Calculated properties

1. bare β-Si3N4(0001), surface Si atom (bonded to H and 3 N; 0.2 Å below the adsorbate-free surface's top heavy atom; one of 2 alike) beside reacted Si2H6 (split into SiH2 (on N and Si), H (on Si) and SiH3 (on N and Si)), coverage 0.67 per nm²: r2SCAN+rVV10 (remark: the surface is metastable, as it has a lower form; other products may be lower) Si–H bond length 1.46 angstrom, minimum bond distance r_min(Si–N) 1.73 angstrom, longest Si–N bond 1.81 angstrom
2. clean Cu2O(111), Si atom (in C8H21N2Si; bonded to H and 2 N, and to O of the surface) of reacted SiH2(NHtBu)2 (split into C8H21N2Si (on Cu and O) and OH (with O from the slab, with no bond to the surface)), 0.81 nm⁻² coverage: r2SCAN+rVV10 (remark: another termination may be more stable; the surface is metastable, as it has a lower form; includes a rearrangement of the slab; other products may be lower) Si–H bond length 1.47 angstrom, minimum bond distance r_min(Si–N) 1.70 angstrom, longest Si–N bond 1.81 angstrom, r(Si_ads–O_surf) 1.63 angstrom, vertical offset Δz from the highest non-H atom of the pre-adsorption surface 2.4 angstrom
3. hydroxylated (111) surface of bixbyite-type In2O3 with a bridging OH coverage of 3.4 nm⁻², Si atom (in C4H13N2Si; bonded to H and 2 N, and to O of the surface) of the adsorbed product of the step O-H* + SiH(NMe2)3 → O-SiH(NMe2)2* + HNMe2, 0.56 nm⁻² coverage: r2SCAN+rVV10 (remark: the product may have lower forms) Si–H bond length 1.49 angstrom, minimum bond distance r_min(Si–N) 1.70 angstrom, longest Si–N bond 1.81 angstrom, r(Si_ads–O_surf) 1.60 angstrom, vertical offset Δz from the highest non-H atom of the pre-adsorption surface 1.3 angstrom
4. Si(100)-(2×1):H with H–Si–Si–H dimers, surface Si atom (bonded to H and 2 Si; level with the adsorbate-free surface's top heavy atom) beside intact adsorbed OH, 0.85 nm⁻² coverage: r2SCAN+rVV10 (remark: a bond of the surface opens) Si–H bond length 1.49 angstrom, length of the Si–Si bond 2.32 angstrom